Simulation summary

With DD-r²SCAN, we obtain for a Rh substitutional on Ga (Rh_Ga) in beta-Ga2O3 (C2/m, No. 12) (lowest-energy configuration for each charge state) (remark: not checked against measurements) a lowest principal value of the elastic dipole (positive if it expands the crystal) (charge 0) of 1.6 eV, a middle principal value of the elastic dipole (positive if it expands the crystal) (charge 0) of 3.5 eV and a highest principal value of the elastic dipole (positive if it expands the crystal) (charge 0) of 3.9 eV. Calculations on the O-H pair (O_i–H_i) in corundum (Al2O3) (lowest-energy configuration for each charge state) with DD-r²SCAN (remark: not checked against measurements) yield a lowest principal value of the elastic dipole (positive if it expands the crystal) (charge +1, Fermi level at the valence band top) of 11.3 eV, a middle principal value of the elastic dipole (positive if it expands the crystal) (charge +1, Fermi level at the valence band top) of 18.0 eV and a highest principal value of the elastic dipole (positive if it expands the crystal) (charge +1, Fermi level at the valence band top) of 26.1 eV.